Simulation summary

Within r2SCAN, V_O in TiN(001)/a-Al2O3/TiN(001) with 5.2×10¹⁴ cm⁻² extra O (1.9 Å from the outermost electrode layer at interface 1, site with 2 Al + 1 Ti nearest neighbours, areal density 8.6×10¹³ cm⁻²) (remark: one site in one model; includes a wider rearrangement of the stack; not checked against measurements) is found to have a formation energy at the electrode's Fermi level (against O2 molecules) of 5.91 eV, a scavenging energy to move this site's O into the electrode (negative if favourable) (between the electrode's inner atoms) of 7.41 eV, a scavenging energy to move this site's O into the electrode (negative if favourable) (in a vacancy of N that the electrode already has) of 1.05 eV and an energy to move this site's O to the nearer interface (negative if favourable) of 3.67 eV.
Within LAK, the O vacancy in Ti3AlC(001)/m-HfO2(001)/Ti3AlC(001) (in m-HfO2, 4.9 Å from the outermost atomic plane of the electrode at interface 2, coordinated by 3 Hf, 7.5×10¹³ cm⁻²) (remark: one site in one model; not checked against measurements) is found to have a formation energy at the electrode's Fermi level (against O2 molecules) of 6.74 eV, a scavenging energy to move this site's O into the electrode (negative if favourable) (between the electrode's inner atoms) of 2.89 eV, a scavenging energy to move this site's O into the electrode (negative if favourable) (in a vacancy of C that the electrode already has) of 1.58 eV and an energy to move this site's O to the nearer interface (negative if favourable) of 1.50 eV.
Within r2SCAN, interstitial O in a stack of orthorhombic Hf0.5Zr0.5O2 between W(001) electrodes with 6.0 more O per nm² (located in the electrode at a distance of 3.0 Å from interface #1, areal concentration 7.5×10¹³ cm⁻²) (remark: one site in one model; includes a wider rearrangement of the stack; not checked against measurements) is found to have a formation energy at the electrode's Fermi level (against O2 molecules) of -0.10 eV.
Within LAK, an O vacancy in a stack of amorphous HfO2 sandwiched between TaN(001) electrodes (in amorphous HfO2, 7.2 Å from the outermost electrode layer at interface 2, site with 3 Hf nearest neighbours, areal density 8.0×10¹³ cm⁻²) (remark: one site in one model; not checked against measurements) is found to have a formation energy at the electrode's Fermi level (against O2 molecules) of 5.97 eV, a scavenging energy to move this site's O into the electrode (negative if favourable) (between the electrode's inner atoms) of 4.86 eV, a scavenging energy to move this site's O into the electrode (negative if favourable) (in a vacancy of N that the electrode already has) of 4.57 eV and an energy to move this site's O to the nearer interface (negative if favourable) of 2.26 eV.
O on N's site in a stack of amorphous HfO2 between TiN(111) electrodes with 5.2 more O per nm² (3.6 Å inside the electrode from interface 1, at a site bonded to 6 Ti, 8.6×10¹³ per cm²) was studied in HSE06 (remark: one site in one model; run without spin; not checked against measurements), where its formation energy at the electrode's Fermi level (against O2 molecules and N2 molecules) equals -1.73 eV.
interstitial O in a stack of amorphous SiO2 between TiN(001) electrodes with 1.7 more O per nm² (1.8 Å from the electrode's outer plane at interface 2, 8.6×10¹³ per cm²) was studied in r2SCAN (remark: one site in one model; not checked against measurements), where its formation energy at the electrode's Fermi level (against O2 molecules) equals -4.30 eV.
Within LAK, La_Si in the Mo(110)/a-SiO2/Mo(110) stack with 1.8 excess O per nm² (in amorphous SiO2, 7.2 Å from the outermost electrode layer at interface 1, site with 4 O nearest neighbours, areal density 8.9×10¹³ cm⁻²) (remark: one site in one model; includes a wider rearrangement of the stack; not checked against measurements) is found to have a formation energy at the electrode's Fermi level (against double hcp La and Si) of -1.59 eV.
an O vacancy in a stack of amorphous ZrO2 between TiN(001) electrodes with 5.2 more O per nm² (7.8 Å from the electrode's outer plane at interface 1, in the amorphous ZrO2, at a site bonded to 3 Zr, 8.6×10¹³ per cm²) was studied in LAK (remark: one site in one model; the defect moves or rebonds away from this site; includes another atom's leaving its site; includes a wider rearrangement of the stack; a lone defect's would differ; not checked against measurements), where its formation energy at the electrode's Fermi level (against O2 molecules) equals 2.76 eV, its scavenging energy to move this site's O into the electrode (negative if favourable) (on an inner site of the electrode's N, which is pushed towards the interface or into it) equals 2.80 eV, its scavenging energy to move this site's O into the electrode (negative if favourable) (in a vacancy of N that the electrode already has) equals -1.86 eV and its energy to move this site's O to the nearer interface (negative if favourable) equals 1.78 eV.
O vacancy (V_O) in an MIM stack of amorphous Al2O3 with Mo(110) electrodes (in amorphous Al2O3, 3.3 Å from the outermost electrode layer at interface 2, site with 3 Al nearest neighbours, areal density 8.9×10¹³ cm⁻²) was studied in LAK (remark: one site in one model; includes a wider rearrangement of the stack; not checked against measurements), where its formation energy at the electrode's Fermi level (against O2 molecules) equals 5.93 eV, its scavenging energy to move this site's O into the electrode (negative if favourable) (between the electrode's inner atoms) equals 5.25 eV and its energy to move this site's O to the nearer interface (negative if favourable) equals 2.10 eV.
La on Hf's site in a stack of monoclinic HfO2(010) between Pt(111) electrodes (in m-HfO2, 10.5 Å from the outermost atomic plane of the electrode at interface 2, coordinated by 7 O, 9.4×10¹³ cm⁻²) was studied in LAK (remark: one site in one model; run without spin; not checked against measurements), where its formation energy at the electrode's Fermi level (against double hcp La and hcp Hf) equals 2.69 eV.
Within HSE06, C on O's site in a stack of amorphous Ta2O5 between TiN(001) electrodes with 5.2 more O per nm² (at interface 1 in the electrode's terminating plane, bound to 1 Ta + 1 Ti, defect density 8.6×10¹³ per cm²) (remark: one site in one model; the defect moves or rebonds away from this site; includes a wider rearrangement of the stack; not checked against measurements) is found to have a formation energy at the electrode's Fermi level (against graphite and O2 molecules) of 5.89 eV.
Within r2SCAN, C_O in orthorhombic Hf0.5Zr0.5O2 between TiN(111) electrodes with 5.6 extra O per nm² (1.4 Å from the outermost electrode layer at interface 1, site with 2 Hf + 3 Ti nearest neighbours, areal density 6.3×10¹³ cm⁻²) (remark: one site in one model; not checked against measurements) is found to have a formation energy at the electrode's Fermi level (against graphite and O2 molecules) of 3.55 eV.
Al occupying one Ru lattice site in an a-SiO2 stack with Ru(0001) top and bottom electrodes and excess O at an areal density of 1.1 nm⁻² (at interface 1 in the electrode's terminating plane, bound to 1 O + 9 Ru, defect density 10.5×10¹³ per cm²) was studied in PBEsol (remark: one site in one model; not checked against measurements), where its formation energy at the electrode's Fermi level (against fcc Al and hcp Ru) equals -1.63 eV.
interstitial O in a stack of monoclinic HfO2(010) between W(110) electrodes with 5.6 more O per nm² (3.5 Å inside the electrode from interface 1, 9.4×10¹³ per cm²) was studied in HSE06 (remark: one site in one model; includes a wider rearrangement of the stack; not checked against measurements), where its formation energy at the electrode's Fermi level (against O2 molecules) equals 0.56 eV.
Within HSE06, Hf-site La in O-enriched Mo(110)/m-HfO2(010)/Mo(110) (+5.6 O/nm²) (in m-HfO2, 10.6 Å from the outermost atomic plane of the electrode at interface 2, coordinated by 7 O, 9.4×10¹³ cm⁻²) (remark: one site in one model; a hybrid's energy for a metal is a doubtful reference; not checked against measurements) is found to have a formation energy at the electrode's Fermi level (against double hcp La and hcp Hf) of 1.14 eV.
Within r2SCAN, Si on Al's site in a stack of amorphous Al2O3 between W(110) electrodes with 6.2 more O per nm² (3.1 Å from the electrode's outer plane at interface 1, in the amorphous Al2O3, at a site bonded to 4 O, 8.8×10¹³ per cm²) (remark: one site in one model; not checked against measurements) is found to have a formation energy at the electrode's Fermi level (against Si and fcc Al) of 1.34 eV.
an O vacancy in a stack of amorphous HfO2 between Ru(0001) electrodes (3.3 Å from the electrode's outer plane at interface 2, in the amorphous HfO2, at a site bonded to 3 Hf, 10.5×10¹³ per cm²) was studied in r2SCAN (remark: one site in one model; not checked against measurements), where its formation energy at the electrode's Fermi level (against O2 molecules) equals 4.49 eV, its scavenging energy to move this site's O into the electrode (negative if favourable) (between the electrode's inner atoms) equals 5.41 eV and its energy to move this site's O to the nearer interface (negative if favourable) equals 1.22 eV.
Within r2SCAN, the La_Al substitutional defect in an Ru(0001)/amorphous Al2O3/Ru(0001) metal-insulator-metal stack (in amorphous Al2O3, 8.9 Å from the outermost electrode layer at interface 2, site with 4 O nearest neighbours, areal density 10.5×10¹³ cm⁻²) (remark: one site in one model; the defect moves or rebonds away from this site; includes a wider rearrangement of the stack; not checked against measurements) is found to have a formation energy at the electrode's Fermi level (against double hcp La and fcc Al) of -0.73 eV.